Calculated properties

Task: estimate the HSE result for the (001) surface of Ti6C2O (P42/mnm) (13.7 Å film) (remark: doubtful: it includes the strain energy of another functional's geometry).
Answer: surface formation energy 3.36 J m-2